First-principles data

PBEsol on HSE06 geometries run on baddeleyite (zirconia), substitutional Cl on the O site paired with substitutional La on the Zr site (Cl_O–La_Zr), charge -1, spin 1/2, on the O site with 3 Zr at a mean 2.09 Å, about C1 symmetry, nucleus: Zr with 7 O at 2.05 to 2.28 Å, 5.57 Å from the atom with the most spin (remark: hardly checked against measurements for such a metal; much of the isotropic part may be the PAW potential's error; the isotropic part is numerically unsure by about 3 MHz; the orbital term is left out, and may be large; the isotropic part lacks core polarization) finished: ⁹¹Zr isotropic hyperfine coupling constant = -7.23 MHz
PBEsol on HSE06 geometries run on HfZrO4 (HZO) (Pc, no. 7), substitutional Mg on the Hf site paired with an O vacancy (Mg_Hf–V_O), polar orthorhombic phase, Hf and Zr in alternate (001) planes, charge +1, spin 1/2, on the O site with 2 Hf and 1 Zr at a mean 2.11 Å, about C1 symmetry, nucleus: Zr with 7 O at 2.10 to 2.22 Å, 2.15 Å from the atom with the most spin (remark: this charge is never the stable one; the isotropic part is numerically unsure by about 3 MHz; the isotropic part lacks core polarization) finished: ⁹¹Zr isotropic hyperfine coupling constant = 9.67 MHz